Calculated properties

When the reaction Ti* + F* + Ga(NMe2)3(g) → Ti(NMe2)* + GaF(NMe2)2(g) at a top Ti atom (originally bonded to 4 O and 2 F) on fluorinated anatase TiO2(101), with 10.3 F per nm² (1.16 nm² cell) is calculated with RPBE//r2SCAN+rVV10 (remark: not checked against measurements), the reaction energy of the ligand's uptake is -0.10 eV.
When a Ga atom (bonded to 4 O at 1.81 to 1.93 Å) in amorphous ternary oxide containing gallium and zinc in a mole ratio of 5 to 1 (no defects, quench #4) is calculated with HSE06 on r2SCAN geometries (remark: such values missed their lab check; a learned potential made the glass), the quadrupole coupling C_Q of ⁷¹Ga is 20.8 MHz.
When the reaction Al(HCOO)2* + F* → Al vacancy + AlF(HCOO)2(g) at a top Al atom (originally bonded to 5 F) on α-AlF<sub>3</sub>(11-20) surface (surface area of 1.39 nm² per cell) is calculated with RPBE//r2SCAN+rVV10 (remark: not checked against measurements), the desorption energy of the etch product is 3.08 eV.
When the (101) facet of ZrAl<sub>3</sub> (zirconium trialuminide) (I4/mmm, #139) (D023 structure, 15.6 Å slab, relaxed in the 1×1 cell, cut between atomic planes 0.49 Å apart, with Al outermost on both sides, on one of the slab's two faces, for the Zr atom 0.89 Å below the outermost atom) is calculated with r²SCAN, the outward displacement from the bulk site is -0.01 Å, the lateral displacement from the bulk site is 0.06 Å, the Bader charge is 0.88 e and the shortest Zr-Al distance is 2.811 Å.
We ran r2SCAN+rVV10 on the reaction InCl3(g) → InCl2* + Cl* (dissociative adsorption; InCl2 goes to the Ge rest atom and Cl to the Ge adatom) at an adatom and the nearest rest atom (bare Ge and bare Ge) on clean Ge(111)-(2×2) with adatoms (A = 1.66 nm² per surface cell) (remark: the saddle may be that of another motion) and found that its In-Ge distance at the transition state (a bond that the reaction forms) is 2.59 Å, its Cl-Ge distance at the transition state (a bond that the reaction forms) is 2.21 Å, its In-Cl distance at the transition state (a bond that the reaction breaks) is 4.09 Å and its lower bound on the transition state's imaginary frequency is 30 cm-1.
When Mg at the coincidence interface of Rh(111) with bcc Ta(110) (one solute atom per 0.75 nm², matched at 6:5 surface cells, rotated by 19.5°, Ta strained by -0.4% and -2.4%) is calculated with r²SCAN (remark: not checked against measurements; an idealized interface, with no sites tried inside the Ta), the segregation energy from a substitutional site in bulk Rh (negative if bound) (most stable site) is -0.14 eV.
When a freestanding nanowire (growth direction [110], diameter 0.99 nm) of OsAl (Pm-3m, #221) (24-atom Al<sub>12</sub>Os<sub>12</sub> repeat unit) is calculated with PBEsol on rescaled r2SCAN geometries (remark: partly reconstructed from the ideal cut), the density of states at the Fermi level is 0.303 states/(eV atom).
We ran r2SCAN+rVV10 on a surface Si atom (bonded to 3 N, and to N of the adsorbate; 0.2 Å below the adsorbate-free surface's top heavy atom; one of 2 alike) beside reacted SiH(NMe2)3 (split into C6H18N3Si (on N and Si) and H (on N)) on bare β-Si3N4(0001) (coverage 0.67 per nm²) (remark: the surface is metastable, as it has a lower form; other products may be lower) and found that its shortest bond length Si-N is 1.71 Å, its longest bond length Si-N is 1.78 Å and its bond length Si-N (to the adsorbate) is 1.80 Å.
We ran harmonic transition-state theory on r2SCAN+rVV10//rev-vdW-DF2 on surface decomposition of CH<sub>3</sub>O* to CH<sub>3</sub>* + O* on the Al termination of NiAl(100) (remark: the same calculation in rev-vdW-DF2 missed its lab check on barriers) and found that its log10 of the forward rate constant in s⁻¹ (200 °C) is -1.6, its log10 of the forward rate constant in s⁻¹ (300 °C) is 1.2, its log10 of the forward rate constant in s⁻¹ (400 °C) is 3.1 and its log10 of the backward rate constant in s⁻¹ (300 °C, per site at unit coverages) is -11.3.
We ran ωB97X-D3(BJ) on the TS of the ligand exchange TaH<sub>2</sub>Br<sub>3</sub>(g) + AlH<sub>3</sub>(g) → TaH<sub>3</sub>Br<sub>2</sub>(g) + AlH<sub>2</sub>Br(g) (2-step reaction in the singlet state, step 1) and found that its Ta-Br distance (bond that the reaction breaks) is 2.50 Å, its Ta-Br Mayer bond order (bond that the reaction breaks) is 0.96, its Al-H distance (bond that the reaction breaks) is 1.72 Å, its Al-H Mayer bond order (bond that the reaction breaks) is 0.40, its Ta-H distance (bond that the reaction forms) is 1.88 Å and its Ta-H Mayer bond order (bond that the reaction forms) is 0.50.
We ran PBEsol ΔSCF on HSE06 geometries on a Ga atom (bonded to 1 O at 1.89 Å and 3 N at 1.93 to 1.95 Å; bonded to the added O; 0.9 Å into the GaN from the interface at the Ga face (0001) of GaN) at a Ga dangling bond (backed by three N) with added OH (charge 0; 0.2 Å into the amorphous Al2SiO5 from the interface at the Ga face (0001) of GaN) in a stack of Al<sub>2</sub>SiO<sub>5</sub>/GaN(0001) (remark: atoms' shifts narrowly missed their lab check; one small model of the interface) and found that its core-level Ga 2p binding-energy shift (relative to the same atom without the defect) is 0.63 eV, its initial-state part of the Ga 2p shift (relative to the same atom without the defect) is 0.35 eV and its final-state (screening) part of the Ga 2p shift (relative to the same atom without the defect) is 0.28 eV.
When an α-In2Se3-type monolayer of In2SeTe2 (Te-In-Se-In-Te from the bottom) (uniform polarization reversal at fixed lattice, starting with the fourfold metal below and sixfold above, s is the path length over all atoms) is calculated with r2SCAN+rVV10 (remark: not checked against measurements), the height of the middle anion above the metals' mean at s = 0.29 Å is 0.45 Å, the height of the middle anion above the metals' mean at s = 0.58 Å is 0.43 Å, the height of the middle anion above the metals' mean at s = 0.88 Å is 0.39 Å, the height of the middle anion above the metals' mean at s = 1.18 Å is 0.34 Å, the height of the middle anion above the metals' mean at s = 1.48 Å is 0.28 Å and the height of the middle anion above the metals' mean at s = 1.78 Å is 0.19 Å.
We ran GGA-PBEsol on the band of the antisymmetric Hf-O stretch of O bonded to three Hf (mixed with the bend of OH bonded to three Hf; antisymmetric Hf-O stretch of OH bonded to two Hf; the 2nd highest in wavenumber of 3 such; one mode per cell) at the reacting site after the step O-H* + HfCl4 → O-HfCl3* + HCl on hydroxylated monoclinic HfO2(001), with 7.6 bridging OH per nm² (1.1 nm² cell) (remark: not checked against measurements; the product may have lower forms; less sure, as it couples to atoms that were held; rough, from few k-points) and found that its infrared intensity (per cell, summed over both in-plane directions) is 140 km/mol.
We ran PBEsol on HSE06 geometries on a F–Mg defect pair (F<sub>i</sub>–Mg<sub>In</sub>) in bixbyite indium(III) oxide (charge -1, spin 1/2, on the In site with 6 O at a mean 2.18 Å, about C1 symmetry, nucleus: O with 1 Mg at 2.01 Å and 2 In at 2.18 to 2.26 Å, with the most spin) (remark: a lower, rearranged state exists) and found that its isotropic ¹⁷O hyperfine coupling a is -29.5 MHz, its axial ¹⁷O hyperfine coupling b (A∥ = a + 2b) is -105 MHz, its quadrupole coupling eQVzz/h of ¹⁷O is -10.4 MHz and its net spin on the atom (in its Voronoi cell) is 0.713 electrons.
We ran optB86b-vdW on r2SCAN geometries on dissolved Ti in RuSi (Pm-3m) (rich limits set by the pure elements or spontaneous vacancies, ignoring other compounds) (remark: the same calculation in r2SCAN missed its lab check; this route is in doubt) and found that its equilibrium activation energy of diffusion by Ru vacancies, from its most stable site (Ru-rich) is 6.66 eV and its equilibrium activation energy of diffusion by Ru vacancies, from its most stable site (Si-rich) is 4.86 eV.
When an MFM capacitor at V = 0 (film: Pca21 Hf<sub>0.5</sub>Zr<sub>0.5</sub>O<sub>2</sub> (001), both electrodes: W (110)) (8 cation planes thick, ordered alloy, bcc W strained to fit the film, single domain, polarization counted from cubic fluorite, with Ga in place of all the outermost cations and 1/2 O removed for each outermost cation at its top interface, polarized toward the top interface, at the interface that the polarization points away from) is calculated with r2SCAN+rVV10 (remark: not checked against measurements; an interface reacted), the areal density of contacts from the film's O to the electrode's W is 18.9 per nm², the shortest length of contacts from the film's O to the electrode's W is 2.07 Å, the mean length of contacts from the film's O to the electrode's W is 2.18 Å, the areal density of contacts from the film's Zr to the electrode's W is 13.9 per nm², the shortest length of contacts from the film's Zr to the electrode's W is 2.94 Å and the mean length of contacts from the film's Zr to the electrode's W is 3.41 Å.
When a polar orthorhombic Hf<sub>0.5</sub>Zr<sub>0.5</sub>O<sub>2</sub>(001) thin film (space group Pca2_1) with silicon-terminated CoSi<sub>2</sub>(001) top and bottom electrodes shorted together (8 cation planes thick, ordered alloy, fluorite-type CoSi2 strained to fit the film, abrupt single-domain model, polarization counted from cubic fluorite, with 1/2 O added and 1/2 H added for each outermost cation at its top interface, polarized away from the top interface, at the interface that the polarization points away from) is calculated with r2SCAN+rVV10 (remark: not checked against measurements; the electrode is strained by up to 5.1%; an electrode reconstructed), the greatest height of the film's O beyond its outermost cations is 1.30 Å.
When the second intermediate in the aqueous cleavage of the Si-N bond of Si(NH2)2(OH)-N(SiH3)2 (a cluster model of silicon nitride) by HF with HCl (3 further explicit waters, etchant at 1 mol/L, its parts already together, associative path; at this point: adduct) is calculated with ωB97M-V/SMD//B3LYP-D4, the Si-N Wiberg bond order (bond to the leaving group) is 0.69, the intrinsic atomic orbital charge on the central Si is 1.84 e, the intrinsic atomic orbital charge on the leaving N is -1.35 e and the Si-F Wiberg bond order (new bond) is 0.58.
We ran rev-vdW-DF2 on hydrogen interstitial in the subsurface region of Cu(100) (weakest-bound H at 10.2 atoms/nm² (6/cell), most stable site at 2.15–4.3 Å depth, others still adsorbed) (remark: metastable, as a structure with another adatom moved lies lower) and found that its vibrational frequency of H in the fixed host (lowest of three modes) is 665 cm⁻¹, its vibrational frequency of H in the fixed host (middle of three modes) is 671 cm⁻¹ and its vibrational frequency of H in the fixed host (highest of three modes) is 763 cm⁻¹.
We ran r2SCAN-D4/SMD//B3LYP-D4 on aqueous Si–H bond cleavage in SiH<sub>3</sub>-H by H2O with the assistance of H<sub>3</sub>PO<sub>4</sub> (explicit solvation by 3 extra waters, 1 molar etchant, direct channel, not via an adduct) (remark: this method missed its lab check; the change with temperature is unreliable) and found that its log10 of the Eyring rate per bond in s⁻¹ (80 °C, 1 mol/L of etchant) is -4.6 and its log10 of the Eyring rate per bond in s⁻¹ (160 °C, 1 mol/L of etchant) is -2.8.
We ran PBEsol on rescaled r2SCAN geometries on a free-standing 1.85 nm thick (111) film of ScAl (Pm-3m) (19 atomic layers, both faces Al-terminated, 300 K, current along [10-1]) (remark: not checked against measurements) and found that its ballistic conductance per width is 5.72 G₀/nm, its ballistic conductance per cross-sectional area is 0.242 ×10¹⁵ S/m², its ratio to the bulk's ballistic conductance per area is 0.634 and its ratio to the bulk's conductivity (at the same constant relaxation time) is 0.337.
We ran PBEsol on r2SCAN geometries on Ge dissolved in NbSi<sub>2</sub> (niobium disilicide) (P6<sub>2</sub>22, #180) (chemical-potential range limited by precipitation of the pure elements or by vacancies forming spontaneously, without other compounds as competing phases) (remark: not checked against measurements) and found that its equilibrium activation energy of diffusion as an interstitial, from its most stable site (Nb-rich) is 4.97 eV and its equilibrium activation energy of diffusion as an interstitial, from its most stable site (Si-rich) is 3.99 eV.
We ran r2SCAN ΔSCF on a Zn atom (neighbours O at 1.89, 1.95, 2.09 and 2.14 Å; nearest metal Zn at 2.73 Å) in amorphous multicomponent oxide with In, Ga and Zn cations in a mole ratio of 1:1:4 (no defects, quench #5) (remark: not checked against measurements; a learned potential made the glass) and found that its core-level Zn 2p binding-energy shift (relative to its element's mean in the defect-free film) is 0.29 eV.
When antipolar orthorhombic (Pbca) Hf<sub>0.5</sub>Zr<sub>0.5</sub>O<sub>2</sub> doped with 12.5 cat.% Eu, charge-compensated by oxygen vacancies on 3.12% of the O sites (0 GPa, Hf<sub>14</sub>Zr<sub>14</sub>Eu<sub>4</sub>O<sub>62</sub> quasirandom supercell, single configuration) is calculated with LDA (remark: not checked against measurements), the energy relative to the polar Pca21 phase is -1.0 meV per formula unit.